Simulation summary

diarsenic triselenide [C2/m, no. 12], Ag replacing As, 4i Wyckoff site, 6 Se neighbours, mean distance 2.68 Å; r²SCAN+rVV10; silver Bader net charge at a total defect charge of -1: 0.40 e; silver Bader net charge at a total defect charge of -2: 0.33 e; silver Bader net charge at a total defect charge of -4: 0.32 e